DFT results

the gas-phase dissociative ionization e⁻ + SnCl4(NCMe) → SnCl4⁺ + MeCN + 2 e⁻ (NCMe: acetonitrile) was studied in ωB97M-V//ωB97X-D3(BJ) (remark: not checked against measurements), where its thermochemical threshold at 0 K equals 11.56 eV.
Within r²SCAN+rVV10//rev-vdW-DF2, Ni(iPr-amd) adsorbed on Ni-terminated δ-Ni2Si(100) (axes b < a < c) (iPr-amd: N,N'-diisopropylacetamidinate) (remark: the same calculation in rev-vdW-DF2 missed its lab check) is found to have a formation energy referenced to solid Ni and gas-phase CH₄, NH₃ and H₂ of 5.69 eV.
H⁺ fragment ion production via e⁻ + SbH₂Cl → SbHCl + H⁺ + 2e⁻ in the gas phase was studied in CCSD(T)//ωB97X-D3(BJ) (remark: not checked against measurements), where its thermochemical threshold at 0 K equals 16.30 eV.
Within LAK + Boltzmann transport with a constant mean free path, CsCl-type HgLi (space group Pm3̄m, #221) (geometry optimized at the r²SCAN level) (remark: not checked against measurements) is found to have a transverse ordinary magnetoresistance Δρ/ρ0 (three-axis mean, B × mean free path = 100 T·nm) of 0.39 %, a transverse ordinary magnetoresistance Δρ/ρ0 (three-axis mean, B × mean free path = 1000 T·nm) of 17 %, an orbital magnetoresistance with field parallel to current (average of three axes, B times mean free path = 100 T nm) of 0.15 % and an orbital magnetoresistance with field parallel to current (average of three axes, B times mean free path = 1000 T nm) of 5.8 %.
an Ga3≡N• dangling bond near the Al2O3/Al0.25Ga0.75N(0001) interface (1.0 Å into the Al0.25Ga0.75N from interface 2, the N face, (000-1), of Al0.25Ga0.75N against Al2O3, total charge 0, reaction: N• + H2 → N-H + H) was studied in r²SCAN (remark: one path at one site in one model; the start was held apart, and is no minimum; not checked against measurements), where its reaction energy equals -0.51 eV.
Within GGA-PBEsol, the band of the antisymmetric Si-H stretch of SiH3 bonded to Ge (2 modes per cell) at the reacting site after the step Si2H6(g) → SiH3* + SiH3* (at neighbouring atoms of two dimers in one row (bare Si and bare Ge)) on Si (001) (2×1 phase, H-capped elsewhere) (2.4 nm² surface cell) (remark: the product may have lower forms) is found to have an average length of the stretching bonds of 1.499 Å.
Within r²SCAN, the metal atom (of those within 4 Å) whose 1s level changes most at interstitial H (charge +1) in melt-quenched amorphous InGaZnO₄ (quench rate 3 K/ps) (remark: such values missed their lab check; a learned potential made the glass; most sites include a lasting rearrangement of the glass) is found to have an absolute ⁶⁷Zn C_Q (mean of 6 sites where that metal is Zn) of 25.9 MHz, a min abs(C_Q) of ⁶⁷Zn over 6 sites where the atom is Zn of 16.9 MHz, a ⁶⁷Zn C_Q magnitude (max of 6 Zn sites) of 43.7 MHz and a 1σ dispersion in the magnitude of C_Q (e²qQ/h) for ⁶⁷Zn over 6 zinc sites of 9.6 MHz.
A surface Al atom (bonded to 6 Ni and 3 Al, and to O of the adsorbate; 0.2 Å above the adsorbate-free surface's top heavy atom) beside intact adsorbed N2O on clean NiAl(110) (surface coverage 1.08 nm⁻²) was studied in PBEsol ΔSCF on r²SCAN+rVV10 geometries (remark: its lab check passed, but had no case like this; its calibration, in a metal, may not carry over; at best metastable, as a reacted form is lower), where its Al 2p3/2 core-level binding energy relative to EF (calibrated against one experimental peak) equals 72.69 eV.
Within ωB97M-V//ωB97X-D3(BJ), the gas-phase dissociation ZnEt(OSiH3)⁺ → Zn(OSiH3) + C2H5⁺ (remark: not checked against measurements) is found to have a dissociation energy D_0 of 1.54 eV.
Within ωB97M-V/SMD//B3LYP-D4 with 12 explicit outer waters, [In(HP₂O₇)(OH)(H₂O)₃]- in aqueous media (octahedral, singlet, ligand bound by 2 phosphoryl O, protonated at phosphoryl O; ligand, in any protonation state: pyrophosphate) is found to have a combined IAO charge of all outer-sphere H2O molecules of -0.03 e.
an antipolar o-Hf₀.₅Zr₀.₅O₂ (100) film (Pbca, freestanding, 12 cation layers thick) (Miller indices referred to a 10.0 × 5.2 × 5.1 Å cell, alternating Hf and Zr planes, clean surface) was studied in one-shot HSE06 on r²SCAN+rVV10 orbitals and geometries (remark: not checked against measurements), where its surface energy γ (mean of both faces) equals 1.85 J/m^2, its total energy relative to the bulk m-phase (P21/c) equals 309.4 meV per cation and its parent-crystal ΔE vs. bulk monoclinic (P21/c) equals 54.8 meV per cation.
An In atom (bonded to 6 O; 2.70 Å from the defect) at interstitial H (charge -1; as a hydroxyl; nearest metals In at 2.6 Å, In at 2.7 Å, In at 2.7 Å, Zn at 2.8 Å and Ga at 2.9 Å) in amorphous In-Ga-Zn oxide (In:Ga:Zn = 5:1:6) was studied in HSE06 on r²SCAN geometries (remark: such values missed their lab check, which had only other elements; a learned potential made the glass; metals trap two of the electrons, and in HSE06 such forms are almost never as stable as charge +1; includes a lasting rearrangement of the glass), where its ¹¹⁵In C_Q equals 165 MHz.
gaseous RuCl2Br⁺ (cation of: bromodichlororuthenium) was studied in ωB97M-V//ωB97X-D3(BJ) (remark: a ground state's spin is unsure), where its spin multiplicity of the ground state equals 3.
an isolated slab with 5 metal-atom layers built from bulk ferroelectric Pca21 HfO₂ in the (010) orientation (polar axis [001], no adsorbates) was studied in one-shot HSE06 on r²SCAN+rVV10 orbitals and geometries (remark: not checked against measurements; it may have no barrier to the lower form; only metastable), where its surface energy γ (mean of both faces) equals 1.97 J/m^2 and its total energy relative to the bulk m-phase (P21/c) equals 719.2 meV per cation.
Within r²SCAN+rVV10//rev-vdW-DF2, the elementary step SiH₃OC(CH₃)(CHC(CH₃)(O))(ads) → acac(ads) + SiH₃(ads) on the Co(0001) surface (acac: acetylacetonate) (remark: the same calculation in rev-vdW-DF2 missed its lab check; a lower, chelated state may have been missed; the path may rise further; it probably has a faster way to split; only an estimate, as no saddle converged; further bonds break past the saddle) is found to have an Ea from the adsorbed reactant of 0.22 eV.
Within GGA-PBEsol, a single GeS sheet adopting the SnS crystal structure (at -1% biaxial strain, in a form with the cell's two metals shifted opposite ways, on the polar form's lattice) (remark: not checked against measurements) is found to have a relative energy E_rel with the polar configuration as reference of 78.23 meV per 4-atom cell.
Within HSE06, a Ge•(Si₂Ge) dangling bond near the relaxed Si₀.₅Ge₀.₅(001)/SiO₂ boundary (0.9 Å into the Si0.5Ge0.5 from interface 1, total charge +1, reaction: Ge-H + H in a bond of the channel → bare Ge + H2) (remark: one path at one site in one model; this method missed its lab check) is found to have a forward barrier height of 1.09 eV, a reverse activation energy of 0.39 eV and a reaction energy of 0.70 eV.
Within r²SCAN + spin-orbit coupling + Boltzmann transport with a constant relaxation time, Lu₃Ni₆Si₂ (space group Im3̄m, #229) (geometry optimized at the r²SCAN level) (remark: the same calculation in r2SCAN missed its lab check on Hall coefficients for a constant mean free path) is found to have an ordinary RH at 295 K (low-field limit, negative if electron-like) of -13.0 ×10⁻¹⁰ m³/C.
Within HSE06, a Nᵢ center in α-quartz O₂Si (space group P3₂21, #154) (overall spin moment 0 μB when the defect charge is -1, 1 μB when it is -2, metastable arrangement when it is -1) (remark: one charge is never the lowest (negative U)) is found to have a configuration coordinate displacement ΔQ for the -1/-2 transition of 6.35 amu^½ Å and a largest single-atom relaxation between charge states -1 and -2 of 0.78 Å.
Within rev-vdW-DF2, WO((CH₃)₃CN)(ads) on W(110) is found to have a net QTAIM charge on the adsorbate of -1.08 e, a Δφ on adsorption at 1.14 nm² per adsorbate of -0.73 eV and a highest adsorbate normal-mode frequency (harmonic approximation) of 3015 cm⁻¹.
Within HSE06, a Ruᵢ center in 4H-CSi (lowest-energy configuration for each charge state) (remark: not checked against measurements) is found to have a change in defect formation energy at -1.5% volumetric strain under hydrostatic deformation, charge state -1, Fermi level at the VBM of 398 meV, a change in defect formation energy at +1.5% volumetric strain under hydrostatic deformation, charge state -1, Fermi level at the VBM of -383 meV, a ΔE_form (-2% biaxial strain, (001) plane, q = -1, EF at VBM) of 896 meV, a ΔE_form (+2% biaxial strain, (001) plane, q = -1, EF at VBM) of -1066 meV, a strain-induced shift in formation energy for the lowest-energy defect orientation, uniaxial stress along [100], -1% strain, q = -1, EF = E_VBM of 81 meV and a strain-induced shift in formation energy for the lowest-energy defect orientation, uniaxial stress along [100], +1% strain, q = -1, EF = E_VBM of -265 meV.
a single iridium adatom at the B-type step edge, with its triangular microfacet, on copper (111) was studied in r²SCAN+rVV10 (remark: the adatom is metastable, as it's lower once it enters or rearranges the surface), where its adsorption energy difference between the foot of the step and the terrace (step minus terrace, negative if the step is favored) equals -1.274 eV.
Within r²SCAN with a full core hole, the O atom (of those within 4 Å) whose 1s level changes most at an O vacancy (charge +2) in amorphous In-Ga-Zn oxide (In:Ga:Zn = 2:1:2) (remark: such values missed their lab check; a learned potential made the glass; some sites include a lasting rearrangement of the glass) is found to have an arithmetic mean of the oxygen K-edge onsets of 16 sites (defined at 0.25 Mb, 1 eV spectral broadening, energy axis calibrated with the measured ZnO peak) of 531.60 eV, a photon energy at which the O K-edge absorption cross-section rises to 0.25 Mb (lowest of 16 sites, 1 eV broadening, calibrated on the experimental ZnO peak) of 530.20 eV, an upper end of the range of oxygen K-edge onsets across 16 sites (defined at 0.25 Mb, 1 eV spectral broadening, energy axis calibrated with the measured ZnO peak) of 532.36 eV, a 1σ(E_onset) for O K-edge absorption over 16 sites of 0.55 eV, an intensity-weighted mean energy of O K-edge absorption in the 528–548 eV range, averaged over 16 sites, with spectra broadened by 1 eV and calibrated to the measured peak of ZnO of 538.42 eV and a centroid energy Ec of the O K-edge X-ray absorption spectrum (integration window 528–548 eV, 1 eV broadening, measured ZnO peak as energy calibrant, smallest value for 16 sites) of 538.09 eV.
Within transition-state theory on CCSD(T)//PBE0-D3(BJ), the gas-phase reaction Cu(NEtMe) → CuH + MeN=CHMe (remark: not checked against measurements) is found to have a base-10 logarithm of the high-pressure limiting rate constant (in s⁻¹) at 200 °C of -1.1, a base-10 logarithm of the high-pressure limiting rate constant (in s⁻¹) at 300 °C of 1.4 and a base-10 logarithm of the high-pressure limiting rate constant (in s⁻¹) at 400 °C of 3.2.